DFT-PBEsol gives RuCoAl2 (space group P4/mmm) a lattice constant a of 2.919 Å, a lattice constant c of 5.806 Å, a density of 7.184 g/cm³ and a mean distance to the nearest neighbour of 2.510 Å.
DFT-PBE gives a sheet of GaS an ionization potential of 6.20 eV.
DFT (r2SCAN) predicts that monoclinic In2GaAlO6 (space group No. 8) (biaxial ε∥ = -2%, (001) plane) has a lattice constant a of 11.89 Å, a lattice constant b of 3.061 Å, a lattice constant c of 6.486 Å, a density of 6.154 g/cm³, a mean distance to the nearest neighbour of 1.926 Å and a shortest distance from In to its first shell of neighbours of 1.975 Å.
WC gives Fe (space group I4/mmm) a density of states within about 0.4 eV of the Fermi level of 1.236 states/eV per atom and a largest spin moment on one atom of 1.429 μB. Experiment gives Fe (γ, Fm-3m) an ordered moment of 0.7 μB (for Fe, neutron diffraction).
MACE-MPA-0 (machine-learned potential) gives tetragonal LiBi (space group No. 123) a volume of 24.1 Å³ per atom.
PET-MAD-S 1.6 (machine-learned potential) predicts that orthorhombic Ga3Al3P5As (space group No. 25) has a volume of 20.8 Å³ per atom.
PBE0@PBE gives zinc-blende ZnS (space group F-43m) (+0.5% biaxial strain in the (111) plane) a calculated smallest direct gap of 4.001 eV. When unstrained ZnS (zinc blende, F-43m) is measured, the band gap is 3.68 eV (direct, bulk).
DFT-PBEsol gives trigonal ordered Sn0.375Si0.625 (space group No. 156) (cell parameters taken from Ge3Si5) a mean distance to the nearest neighbour of 2.333 Å and a mean distance from the Sn site to its 4 nearest neighbours of 2.530 Å.